DFT results

[LAK on r2SCAN geometries] amorphous InGaZnO4 (cooled at 3 K/ps), O atom (bonded to 1 In, 1 Ga and 2 Zn; 3.23 Å from the defect) at an O vacancy (charge +2; the missing O was bonded to 1 In and 2 Ga; nearest metals Ga at 2.4 Å, Zn at 2.7 Å, Ga at 2.7 Å, In at 2.8 Å and Zn at 2.8 Å) (remark: such values missed their lab check; a learned potential made the glass): ¹⁷O quadrupolar coupling constant C_Q = -1.46 MHz
[transition-state theory on ωB97M-V//r2SCAN+rVV10] amorphous Al2O3 with 7.2 OH per nm², reaction Mo(CO)6 → Mo(CO)5* + CO at a full inhibitor layer of butanoic acid (bound by nPrCOOH + OH* → C4H7O2* + H2O; 4.5 per nm²), 1.11 nm² cell, gas at 10 Pa (remark: not checked against measurements; a surface atom is drawn up, over an unknown barrier; from a constrained structure, not a true saddle; one patch of a glass that a learned potential made; the final products' energy is unknown; the slab has a lower form; with estimated vibrations): common logarithm of the net per-site reaction rate in s⁻¹ at 150 °C, competition from other reactions ignored = -54.4, common logarithm of the net per-site reaction rate in s⁻¹ at 250 °C, competition from other reactions ignored = -44.0, common logarithm of the net per-site reaction rate in s⁻¹ at 350 °C, competition from other reactions ignored = -37.0
[HSE06-D3//r2SCAN+rVV10] HBr adsorbed on silicon (100)-(2×1) terminated with one H per dimer atom, adsorbed as the whole molecule, 0.85 per square nanometre (remark: not checked against measurements): Ead (negative values indicate attraction to the surface) = -0.26 eV
[PBEsol on HSE06 geometries] monoclinic ZrO2 (#14), La-on-Zr substitution, charge state +1, total spin 1, approximate point group C1 (remark: a lower, rearranged state exists): N↑ − N↓ summed over all La atoms = 0.04 electrons, N↑ − N↓ summed over all O atoms = 2.01 electrons, N↑ − N↓ summed over all Zr atoms = -0.05 electrons
[r2SCAN+rVV10] methylated amorphous SiO2 (a model of SiOCH), with 2.8 Si-CH3 and 1.4 OH per nm², reaction C-H* + RuO4 → C-(RuO4·H)* at a full inhibitor layer of butyltrihydroxysilane (bound by Si(nBu)(OH)3 → SiC4H11O3* + H*; 2.8 per nm²), less one molecule per cell,, 1.45 nm² cell (remark: one patch of a glass that a learned potential made; the slab may have a lower form): q_Bader of the reacting C atom at the transition state = -0.88 e, q_Bader of the reacting H atom at the transition state = 0.44 e
[scalar-relativistic PBE0] isolated B⁰–Cu⁰ atom pair, ΔE = E_pair − ΣE_atom, lowest electronic state identified (remark: not checked against measurements): interatomic potential at 1.4 Å = 0.798 eV, interatomic potential at 1.5 Å = -0.623 eV, interatomic potential at 1.6 Å = -1.495 eV
[optB88-vdW//rev-vdW-DF2] surface reaction PF3_ads → PF2_ads + F_ads on single-crystal Rh(111) (remark: not checked against measurements): reaction energy for separately adsorbed reactants and products = 0.46 eV
[optB88-vdW//r2SCAN+rVV10] amorphous HfO2 with 6.7 OH per nm², reaction O-H* + Ru(EtCp)(NC4H4) → O-Ru(NC4H4)* + EtCpH (Ru(EtCp)(NC4H4) = (ethylcyclopentadienyl)(pyrrolyl)ruthenium), 1.19 nm² cell (remark: not checked against measurements; one patch of a glass that a learned potential made): E(adsorbed products) − E(separated reactants) = -0.56 eV, overall reaction energy, separated reactants to separated products = 0.74 eV, E_des of the gaseous product = 1.30 eV
[rev-vdW-DF2] clean Ru(0001), band of the antisymmetric Ru-N stretch of NH2 bonded to two Ru (one mode per cell) at the reacting site after the step NH3 → NH2* + H* (NH3 dissociates at a bond to H), simulation cell of 1.0 nm² (remark: not checked against measurements; the product may have lower forms): IR intensity per cell with the field normal to the surface = 0.0 km/mol
[r2SCAN+rVV10] β-Si3N4(0001) covered with NH2 (6.0 nm⁻²) and NH (6.0 nm⁻²), band of the rock of CH2 bonded to C and N (mixed with the rock of CH3 bonded to C; the higher in wavenumber of 2 such; one mode per cell) at the reacting site after the step N-H* + Hf(NEtMe)4 → N-Hf(NEtMe)3* + HNEtMe, simulation cell of 1.5 nm² (remark: such values missed their lab check in r2SCAN+rVV10; the product may have lower forms): vibrational frequency in the harmonic approximation = 1160 cm⁻¹
[r2SCAN+rVV10 on rescaled rev-vdW-DF2 geometries] S_Co defect at a site 1.9 Å under the (0001) surface of ferromagnetically ordered Co (remark: the same calculation in rev-vdW-DF2 missed its lab check on pure metals): substitution energy E_sub with μ_S = E(H2S) − E(H2) in the gas phase and μ_Co from FM bulk Co = 0.86 eV, impurity segregation energy, E(this site) − E(same site type 4.0 Å deep) = 0.16 eV
[HISS] O vacancy near the amorphous SiO2/β-Ga2O3(-201) interface, 1.0 Å into the β-Ga2O3 from interface 1, total charge 0, reaction: the O vacancy + H2 → 2 H on its cations (remark: one path at one site in one model; not checked against measurements): formation energy of the initial state from the neutral site and gas-phase H2 = 0.07 eV, energy of the transition state with respect to the neutral site plus free H2 = 2.01 eV, final-state energy relative to the isolated neutral site and gas-phase H2 = -0.34 eV
[r2SCAN+rVV10] HNMe2 adsorbed on fluorinated wurtzite ZnO(10-10), with 11.9 F per nm², adsorbed as the whole molecule, 0.75 per square nanometre (remark: the surface is metastable, as it has a lower form; a bond of the surface opens): net Bader charge of the adsorbate = 0.19 e, adsorption-induced vacuum level shift = -1.34 eV
[r2SCAN] amorphous phase of In-Ga-Zn-O with 3:1:2 cation stoichiometry, O atom (bonded to 1 Ga and 3 Zn; 2.75 Å from the defect) at interstitial H (charge +1; as a hydroxyl; nearest metals Zn at 2.3 Å, Ga at 2.4 Å, Zn at 2.7 Å, In at 2.8 Å and Ga at 2.9 Å) (remark: not checked against measurements; a learned potential made the glass; without the cell's charged background, about 0.2 eV higher per unit of positive charge; with the core hole its sign may differ): O 1s binding energy shift in the initial-state approximation, relative to the O mean in the pristine film = -0.50 eV, initial-state O 1s core-level shift (CLS) from the same atom's binding energy in the pristine structure = 0.18 eV
[HSE06] anatase TiO2 (#141), Cu-on-Ti substitution, charge -2, spin 1/2, about C2v symmetry, nucleus: Ti with 6 O at 1.86 to 2.01 Å, 3.71 Å from the atom with the most spin, mean of 2 alike: net unpaired spin inside the atomic Voronoi polyhedron = 0.011 electrons, PAW-sphere s spin population of the atom = 0.001 electrons, l = 1 component of the spin population in the atom's PAW sphere = 0.001 electrons, integrated d spin density inside the atomic PAW sphere = 0.012 electrons
[optB88-vdW//rev-vdW-DF2] CH3CH(CH3)NCHCNC(CH2)CH3 adsorbed on Ni-terminated δ-Ni2Si(100) (axes b < a < c) (remark: the same calculation in rev-vdW-DF2 missed its lab check): formation energy taking CH4(g), NH3(g) and H2(g) as reference states = 6.91 eV